When polar orthorhombic (Pca21) Hf0.5Zr0.5O2 with Al on 12.5% of the cation sites, Ge on 6.25% of the cation sites and compensating vacancies on 3.12% of the O sites (stress-free, one quasi-random Hf13Zr13Al4Ge2O62 cell, lowest unconstrained path found for polarization reversal in 32 formula units) is calculated with r2SCAN+rVV10 (remark: the polar phase is strongly distorted), the volume per cation site (at the transition state) is 33.28 Å³ and the computed band gap (at the transition state) is 4.3 eV.

We ran r2SCAN+rVV10 on non-polar orthorhombic (Pbcn) HfO2 with Mg on 3.12% of the cation sites and compensating vacancies on 1.56% of the O sites (clamped to the polar phase's (001) plane at -2% biaxial strain, in its own lowest orientation, one quasi-random Hf31MgO63 cell) and found that its volume per cation site is 35.95 Å³ and its mean in-plane stress (positive if tensile) is -3.0 GPa.

We ran r2SCAN+rVV10 on h-BN-like AlN with 16.7% Lu substitution on the cation sublattice, layers constrained to be planar (fully relaxed Al$_{40}$Lu$_8$N$_{48}$ supercell, one special quasi-random structure) and found that its volume per cation site is 21.36 Å³ and its c/a ratio is 1.273.

When Pca2₁ ZrO$_2$ with 3.12% Ca on cation sites, compensated by vacancies on 1.56% of O sites ((111) layer biaxially strained by +2%, one Zr$_{31}$CaO$_{63}$ quasirandom cell, no configurational averaging) is calculated with r2SCAN+rVV10, the volume per cation site is 34.80 Å³, the mean polar displacement of the anions from their fluorite sites is 0.250 Å and the mean in-plane stress (positive if tensile) is 5.9 GPa.